Computed values

At the PET-OMAD-S (machine-learned potential) level, Zn3SnHg2S6 (P1) (-1.2% uniaxial strain along [100]) shows a total energy per atom referenced to zero strain of 0.484 meV per atom and a uniaxial stress (tension positive) of -0.531 GPa.
According to MEAM (force field), CrMn3Ni2 (Amm2) (+0.8% biaxial strain in the (001) plane) has a total energy per atom referenced to zero strain of 1.014 meV per atom and an average in-plane stress (tensile positive) of 1.681 GPa.
At the EAM (force field) level, Al10TaTi (R-3) (-0.5% biaxial strain in the (11-20) plane) (remark: doubtful: it relaxed to a cell whose proportions differ from the given one's by over 8%) shows a total energy per atom referenced to zero strain of 0.222 meV per atom and an average in-plane stress (tensile positive) of -0.435 GPa.
At the PET-OMAD-S (machine-learned potential) level, Ga2Hf3 (P4/mbm) (+2% biaxial strain in the (001) plane) shows a total energy per atom referenced to zero strain of 7.208 meV per atom and an average in-plane stress (tensile positive) of 2.350 GPa.
According to r²SCAN, Hg3Zn5S6Te2 (P3m1) (+1% uniaxial strain along [0001], other dimensions held) has a total energy per atom referenced to zero strain of 0.880 meV per atom and a uniaxial stress (tension positive) of 1.149 GPa.
At the PET-OMat-S (machine-learned potential) level, Al3GaP2Sb2 (Cm) (+2% biaxial strain in the (001) plane) shows a total energy per atom referenced to zero strain of 6.712 meV per atom and an average in-plane stress (tensile positive) of 2.082 GPa.
According to LDA, tetragonal perovskite strontium hafnate (+0.75% uniaxial strain along [110]) has a total energy per atom referenced to zero strain of 0.677 meV per atom and a uniaxial stress (tension positive) of 2.212 GPa.
At the CHGNet 0.3.0+D3(BJ) (machine-learned potential) level, B1 aluminum nitride (+1.5% uniaxial strain along [001]) shows a total energy per atom referenced to zero strain of 1.665 meV per atom and a uniaxial stress (tension positive) of 4.018 GPa.
At the r²SCAN level, Cd6S2SeTe3 (P3m1) (-2.4% biaxial strain in the (10-10) plane, other dimensions held) shows a total energy per atom referenced to zero strain of 13.56 meV per atom and an average in-plane stress (tensile positive) of -2.836 GPa.
At the PET-MAD-S 1.6 (machine-learned potential) level, Hg3Sb4Sc2 (P-43m) (+1.2% uniaxial strain along [110]) shows a total energy per atom referenced to zero strain of 0.724 meV per atom and a uniaxial stress (tension positive) of 0.562 GPa.
At the r²SCAN level, Hg4MgS5 (P3m1) (-3% uniaxial strain along [1-100]) shows a total energy per atom referenced to zero strain of 3.140 meV per atom and a uniaxial stress (tension positive) of -1.243 GPa.
At the r²SCAN level, As2NbTa (Imm2) (+1.2% biaxial strain in the (001) plane) shows a total energy per atom referenced to zero strain of 4.942 meV per atom and an average in-plane stress (tensile positive) of 3.872 GPa.
At the r²SCAN level, Cd3HgS2Se2 (R3m) (-0.8% biaxial strain in the (11-20) plane) shows a total energy per atom referenced to zero strain of 1.025 meV per atom and an average in-plane stress (tensile positive) of -0.636 GPa.
At the r²SCAN level, Ge4N8PbSi (I-4) (+1.6% uniaxial strain along [001]) shows a total energy per atom referenced to zero strain of 1.360 meV per atom and a uniaxial stress (tension positive) of 2.437 GPa.
According to r²SCAN, NiPbH6 (R-3m) (+2.4% biaxial strain in the (10-10) plane, other dimensions held) has a total energy per atom referenced to zero strain of 2.940 meV per atom and an average in-plane stress (tensile positive) of 2.378 GPa.
According to MACE-MPA-0+D3(BJ) (machine-learned potential), BiBrCaSe2 (C2/m) (-0.75% biaxial strain in the (001) plane) has a total energy per atom referenced to zero strain of 0.706 meV per atom and an average in-plane stress (tensile positive) of -0.523 GPa.
According to r²SCAN, barium sulphide (P6_3/mmc) (+6.75% shear strain between [0001] and [11-20]) has a total energy per atom referenced to zero strain of 11.24 meV per atom and a shear stress σs of 1.620 GPa.
At the PET-OMat-S (machine-learned potential) level, Al6CoCu3Ni2 (Pm) (+1.5% biaxial strain in the (001) plane) shows a total energy per atom referenced to zero strain of 3.102 meV per atom and an average in-plane stress (tensile positive) of 2.676 GPa.
According to SevenNet-0+D3(BJ) (machine-learned potential), SSe2TeW2 (P3m1) (+1.6% biaxial strain in the (0001) plane, other dimensions held) has a total energy per atom referenced to zero strain of 6.947 meV per atom and an average in-plane stress (tensile positive) of 3.268 GPa.
According to BEEF-vdW, Mo2S5Te3W2 (P3m1) (-1.6% uniaxial strain along [11-20]) has a total energy per atom referenced to zero strain of 3.082 meV per atom and a uniaxial stress (tension positive) of -2.789 GPa.
According to rVV10, C7H3ClN2O2 (P-1) (+0.75% biaxial strain in the (001) plane) has a total energy per atom referenced to zero strain of 0.081 meV per atom and an average in-plane stress (tensile positive) of 0.135 GPa.
At the rigid-ion Morse (force field) level, BaMg2O7Si2 (C2/c) (+1% uniaxial strain along [100]) shows a total energy per atom referenced to zero strain of 0.269 meV per atom and a uniaxial stress (tension positive) of 0.646 GPa.
At the PET-OMat-S (machine-learned potential) level, anatase titania (I4_1/amd) (+1% biaxial strain in the (001) plane) shows a total energy per atom referenced to zero strain of 2.133 meV per atom and an average in-plane stress (tensile positive) of 2.883 GPa.
According to PET-MAD-S 1.6 (machine-learned potential), PPd3Pt (C2/m) (-1% biaxial strain in the (001) plane) has a total energy per atom referenced to zero strain of 3.022 meV per atom and an average in-plane stress (tensile positive) of -3.207 GPa.